When ordered Hf$_4$Al$_{0.5}$Ga$_{0.5}$GeB$_2$ [Imm2] is calculated with PET-OMat-S (machine-learned potential), the shear modulus (Hill average) is 70.64 GPa, the Young's modulus (Hill average) is 175.6 GPa, the highest zone-centre vibration of the computed cell is 618.1 cm⁻¹, the Poisson's ratio (Hill average) is 0.243, the longitudinal speed of sound in a polycrystal is 4.521 km/s and the transverse speed of sound in a polycrystal is 2.635 km/s.
When ordered Mg$_{0.5}$Zn$_{1.5}$La [P4/mmm] is calculated with r2SCAN (remark: doubtful), the shear modulus (Hill average) is 18.56 GPa, the Young's modulus (Hill average) is 49.14 GPa, the elastic constant C33 is 80.93 GPa and the Poisson's ratio (Hill average) is 0.324.
We ran PET-OMAD-S (machine-learned potential) on ScHfPt$_4$Si$_2$ [Amm2] and found that its shear modulus (Hill average) is 82.96 GPa, its Young's modulus (Hill average) is 218.0 GPa and its Poisson's ratio (Hill average) is 0.314.
We ran PET-OMat-S (machine-learned potential) on Co$_3$NiB$_4$ [Pm] and found that its shear modulus (Hill average) is 133.7 GPa, its Young's modulus (Hill average) is 346.8 GPa, its highest zone-centre vibration of the computed cell is 709.5 cm⁻¹, its energy of mixing from CoB and NiB in the Pnma structure is -8.357 meV/atom, its Poisson's ratio (Hill average) is 0.296 and its longitudinal speed of sound in a polycrystal is 7.903 km/s.
We ran r2SCAN on K$_2$Ge$_2$F$_4$ICl [Pm] and found that its shear modulus (Hill average) is 3.20 GPa, its Young's modulus (Hill average) is 8.59 GPa, its highest zone-centre vibration of the computed cell is 548.1 cm⁻¹, its Poisson's ratio (Hill average) is 0.344, its longitudinal speed of sound in a polycrystal is 2.118 km/s and its transverse speed of sound in a polycrystal is 1.033 km/s.
We ran PET-MAD-S 1.6 (machine-learned potential) on ScZr$_4$N$_5$ [I4/m] and found that its shear modulus (Hill average) is 143.6 GPa, its Young's modulus (Hill average) is 352.9 GPa, its elastic constant C11 is 451.8 GPa, its elastic constant C12 is 113.8 GPa, its elastic constant C13 is 83.64 GPa and its elastic constant C33 is 484.5 GPa.
We ran MACE-MPA-0 (machine-learned potential) on Ti$_3$TaIn$_2$C$_2$ [P3m1] and found that its shear modulus (Hill average) is 77.20 GPa, its Young's modulus (Hill average) is 196.9 GPa, its elastic constant C11 is 266.7 GPa, its elastic constant C12 is 100.6 GPa, its elastic constant C13 is 82.36 GPa and its elastic constant C33 is 253.4 GPa.
When Mn2SSe2 [R-3m] is calculated with rVV10, the shear modulus (Hill average) is 21.12 GPa, the Young's modulus (Hill average) is 53.21 GPa, the elastic constant C11 is 90.20 GPa, the elastic constant C12 is 22.47 GPa, the elastic constant C13 is 19.89 GPa and the elastic constant C33 is 45.45 GPa.
When KC2N5H4O6 [P1] is calculated with SevenNet-l3i5+D3(BJ) (machine-learned potential) (remark: doubtful: it relaxed to a cell whose proportions differ from the given one's by over 8%), the shear modulus (Hill average) is 5.56 GPa, the Young's modulus (Hill average) is 14.86 GPa and the Poisson's ratio (Hill average) is 0.338.
We ran PET-MAD-S 1.6 (machine-learned potential) on Rh5In6 [Immm] and found that its shear modulus (Hill average) is 53.34 GPa, its Young's modulus (Hill average) is 139.9 GPa and its Poisson's ratio (Hill average) is 0.311.
We ran PET-MAD-S 1.6 (machine-learned potential) on Al3B2P4As [Cm] and found that its shear modulus (Hill average) is 70.49 GPa, its Young's modulus (Hill average) is 171.1 GPa, its Poisson's ratio (Hill average) is 0.214, its Vickers hardness (empirical estimate) is 10.64 GPa, its longitudinal speed of sound in a polycrystal is 8.117 km/s and its transverse speed of sound in a polycrystal is 4.898 km/s.
When Ag$_3$ScAl$_2$O$_6$ [C2/m] is calculated with PBEsol, the shear modulus (Hill average) is 54.70 GPa, the Young's modulus (Hill average) is 147.1 GPa, the highest zone-centre vibration of the computed cell is 674.6 cm⁻¹, the median energy of the optical transitions is 4.898 eV, the energy of mixing from AgAlO2 and AgScO2 in the R-3m structure is 25.89 meV/atom and the Poisson's ratio (Hill average) is 0.344.
We ran PBEsol on SrCaCuN [Cmcm] and found that its shear modulus (Hill average) is 29.84 GPa, its Young's modulus (Hill average) is 74.35 GPa, its Poisson's ratio (Hill average) is 0.246, its longitudinal speed of sound in a polycrystal is 4.633 km/s, its transverse speed of sound in a polycrystal is 2.690 km/s and its elastic Debye temperature is 323.9 K.
When Si$_2$CSn [Fmm2] is calculated with PBEsol, the shear modulus (Hill average) is 52.14 GPa, the Young's modulus (Hill average) is 133.2 GPa, the Poisson's ratio (Hill average) is 0.277, the longitudinal speed of sound in a polycrystal is 6.357 km/s, the transverse speed of sound in a polycrystal is 3.528 km/s and the elastic Debye temperature is 442.2 K.
We ran MACE-MPA-0 (machine-learned potential) on Co$_8$Sn [I4/mmm] and found that its shear modulus (Hill average) is 84.04 GPa, its Young's modulus (Hill average) is 216.1 GPa, its elastic constant C11 is 286.4 GPa, its elastic constant C12 is 96.54 GPa, its elastic constant C13 is 125.3 GPa and its elastic constant C33 is 245.5 GPa.
When B$_3$AlNAs$_2$P [Amm2] is calculated with PBEsol, the shear modulus (Hill average) is 107.0 GPa, the Young's modulus (Hill average) is 257.9 GPa, the highest zone-centre vibration of the computed cell is 757.0 cm⁻¹, the energy of mixing from B3AlNP3 and B3AlNAs3 in the Amm2 structure is 33.20 meV/atom, the Poisson's ratio (Hill average) is 0.206 and the longitudinal speed of sound in a polycrystal is 8.301 km/s.
We ran MACE-MPA-0 (machine-learned potential) on Ni$_5$Ge [Cmme] and found that its shear modulus (Hill average) is 65.00 GPa, its Young's modulus (Hill average) is 175.4 GPa, its Poisson's ratio (Hill average) is 0.349, its longitudinal speed of sound in a polycrystal is 5.575 km/s, its transverse speed of sound in a polycrystal is 2.685 km/s and its elastic Debye temperature is 401.2 K.
We ran SevenNet-l3i5+D3(BJ) (machine-learned potential) on SbAlO$_3$ [R3m] and found that its shear modulus (Hill average) is 51.07 GPa, its Young's modulus (Hill average) is 131.0 GPa, its elastic constant C11 is 238.4 GPa, its elastic constant C12 is 86.82 GPa, its elastic constant C13 is 17.57 GPa and its elastic constant C33 is 201.2 GPa.
When K$_3$TiCl$_6$ [R$\bar{3}$] is calculated with PBEsol, the shear modulus (Hill average) is 5.87 GPa, the Young's modulus (Hill average) is 15.85 GPa, the elastic constant C11 is 31.40 GPa, the elastic constant C12 is 15.84 GPa, the elastic constant C13 is 10.97 GPa and the elastic constant C33 is 22.68 GPa.
When Zn$_3$Se$_2$S [I$\bar{4}$m2] is calculated with PBEsol, the shear modulus (Hill average) is 30.60 GPa, the Young's modulus (Hill average) is 80.07 GPa, the Poisson's ratio (Hill average) is 0.308, the longitudinal speed of sound in a polycrystal is 4.692 km/s, the transverse speed of sound in a polycrystal is 2.470 km/s and the elastic Debye temperature is 296.6 K.
We ran HSE06 on CsBrF [I4/mmm] and found that its shear modulus (Hill average) is 6.65 GPa, its Young's modulus (Hill average) is 17.65 GPa, its elastic constant C11 is 23.52 GPa, its elastic constant C12 is 10.59 GPa, its elastic constant C13 is 11.38 GPa and its elastic constant C33 is 45.08 GPa.
When orthorhombic S1 Se1 Te1 Zn3 [Imm2, orthorhombic] is calculated with Stillinger-Weber (force field), the shear modulus (Hill average) is 34.41 GPa, the Young's modulus (Hill average) is 91.12 GPa, the Poisson's ratio (Hill average) is 0.324, the longitudinal speed of sound in a polycrystal is 5.118 km/s, the transverse speed of sound in a polycrystal is 2.611 km/s and the elastic Debye temperature is 302.6 K.
We ran r2SCAN on Rb2Al2Se3S [P1] and found that its shear modulus (Hill average) is 8.15 GPa, its Young's modulus (Hill average) is 20.97 GPa, its Poisson's ratio (Hill average) is 0.287, its longitudinal speed of sound in a polycrystal is 2.881 km/s, its transverse speed of sound in a polycrystal is 1.575 km/s and its elastic Debye temperature is 166.1 K.
We ran PET-OMAD-S (machine-learned potential) on SnPb2CdTe4 [P2/m] and found that its shear modulus (Hill average) is 21.14 GPa, its Young's modulus (Hill average) is 54.67 GPa, its highest zone-centre vibration of the computed cell is 115.1 cm⁻¹, its energy of mixing from Pb3CdTe4 and Sn3CdTe4 in the Cmmm structure is -3.045 meV/atom, its Poisson's ratio (Hill average) is 0.293 and its longitudinal speed of sound in a polycrystal is 3.058 km/s.